| Formula | Symmetry | Case | Functional | Remark | Result |
|---|---|---|---|---|---|
| GaAl(BO3)2 | R-3 | temperature: 300, mass of: Ga, mass: 27.0 | Boltzmann equation in r2SCAN, with Ga's mass set to 27 | - | relative coherence contribution to the lattice thermal conductivity at 300 K (BTE, r2SCAN, one element's mass changed) 1.32 %; r2SCAN BTE 4ph share of heat-carrying phonon scattering at T = 300 K with mass substitution on one element 3.5 %; phonon MFP at 50% κL accumulation at 300 K from the r2SCAN BTE with the atomic mass of one element modified 32.3 nm; κL along a at 300 K (BTE, r2SCAN, one element's mass modified) 34.65 W/m·K; b-axis lattice thermal conductivity at 300 K (BTE, r2SCAN) with the atomic mass of one element changed 34.65 W/m·K; κph ∥ c (300 K, phonon BTE, DFT-r2SCAN, modified mass for one element) 32.08 W/m·K |
| orthorhombic Hf2LiN3 | No. 71 | - | r2SCAN, quasi-harmonic to first order | - | average linear CTE at 300 K (r2SCAN) 9.1 ppm/°C; mean αL (r²SCAN, 300–1000 K) 10.3 ppm/°C; average Grüneisen parameter at 300 K (r2SCAN) 1.87; constant-volume thermal pressure coefficient at 300 K from the r2SCAN functional 5.23 MPa/K |
| orthorhombic GeMoO4 | No. 65 | - | r2SCAN | - | calculated band-gap energy 0.12 eV |
| 2H-tungsten(IV) telluride (0001) | - | - | r2SCAN+rVV10 | - | ionization energy 4.84 eV |
| hexagonal RaPo (10-10) | No. 194 | - | r2SCAN | - | ionization energy 4.31 eV |
| rhombohedral HgBr2 (mercury dibromide) | No. 166 | - | r2SCAN+rVV10 | - | magnetic moment per atom 0.00 μB/atom |
| orthorhombic CoReSm | No. 74 | - | r2SCAN | - | calculated density 12.32 g/cc; electronic density of states at the Fermi level N(EF) 0.82 per eV per atom |
| orthorhombic Rh5Si3 (041) | No. 55 | - | PBEsol | - | surface energy σ 2.12 J/m² |
| CaHo2Mg2Al15 | R-3m | - | r2SCAN | 4f moments left out | magnetic moment per atom 0.00 μB/atom |
| cubic Na8LiC3N15 (100) | No. 221 | - | r2SCAN | - | surface energy σ 0.55 J/m² |
| tetragonal Pt7HoGe2 | No. 139 | - | r2SCAN | - | r2SCAN-calculated λ × mean-squared phonon energy 38 meV²; ωln 11.7 meV |
| orthorhombic SrBeC2N4 | No. 62 | - | r2SCAN+rVV10 | - | calculated density 2.90 g/cc; energy above the lowest-energy combination of other phases 39 meV atom⁻¹; E_coh per atom 5.85 eV per atom |